{"compound": "monoclinic Sr2Rh2Sn", "space_group": "C2/c, no. 15", "method": "r2SCAN", "C11 [GPa]": 113, "C12 [GPa]": 43.8, "C13 [GPa]": 59.9, "C22 [GPa]": 85.8, "C23 [GPa]": 47.0, "C33 [GPa]": 114}